Computed values

Formula & System & Method & Remark & Result \\
\hline
gaseous Ga(NMe3)⁺ & singlet, cation of: (trimethylamine)gallium & ωB97X-D3(BJ) & - & interatomic distance d(Ga-N) 2.161 Å \\
TS1 for Ga–N cleavage by HCl in the GaN cluster model Ga(OH)2(H2O)-NH2 in aqueous solution & 3 further explicit waters, etchant at 1 mol/L, its parts already together, a path on which the metal first binds the new group; at this point: Ga-Cl forms & B3LYP-D4/C-PCM & - & Ga-N bond distance (bond to the leaving group) 2.020 Å; imaginary frequency magnitude 72 1/cm; interatomic distance r(Ga-Cl) for the developing bond 2.982 Å; angle between the forming bond and the leaving-group bond 176 deg \\
gaseous Ga(NMe2) & - & PBE0-D3(BJ) & - & r(Ga-N) between the central atom and the ligand 1.873 Å; IAO atomic charge at the Ga center 0.34 e; QTAIM charge on the central Ga 0.58 e \\
TS2 (Ga(OH)2(H2O)-NHGa(OH)2(H2O) + HF, Ga–N cleavage, GaN cluster model, aq.) & 3 further explicit waters, etchant at 1 mol/L, a path on which the metal first binds the new group; at this point: Ga-N breaks & B3LYP-D4/C-PCM & - & Ga-N bond distance (bond to the leaving group) 2.994 Å; imaginary frequency magnitude 98 1/cm \\
Ga-N scission intermediate (GaN model cluster: GaCl2(H2O)-NH2, etchant: HCl, solvent: water) & 3 further explicit waters, etchant at 1 mol/L, its parts already together, a path on which the metal first binds the new group; at this point: with the bond whole and a new group other than water on the metal & B3LYP-D4/C-PCM & - & Ga-N bond distance (bond to the leaving group) 1.980 Å \\
gaseous Ga(NCO)⁻ & doublet, anion of: (isocyanato)gallium & ωB97X-D3(BJ) & - & interatomic distance d(Ga-N) 2.026 Å \\
second transition state in the aqueous cleavage of the Ga-N bond of [Ga(OH)3-NH2]⁻ (a cluster model of GaN in an alkali) by HF with H3O⁺ & 3 further explicit waters, etchant at 1 mol/L, its parts already together, a path on which the metal first binds the new group; at this point: Ga-N breaks & B3LYP-D4/C-PCM & - & Ga-N bond distance (bond to the leaving group) 2.950 Å; imaginary frequency magnitude 144 1/cm \\
the intermediate in the aqueous cleavage of the Ga-N bond of [Ga(OH)3-NH2]⁻ (a cluster model of GaN in an alkali) by F⁻ & 3 further explicit waters, etchant at 1 mol/L, a path on which the metal first binds the new group; at this point: with the bond whole and a new group other than water on the metal & B3LYP-D4/C-PCM & continuum solvation is poor at so high a charge & Ga-N bond distance (bond to the leaving group) 2.125 Å; new-bond length d(Ga–F) 1.956 Å; angle between the newly bound group and the leaving group at the reaction center 176 deg \\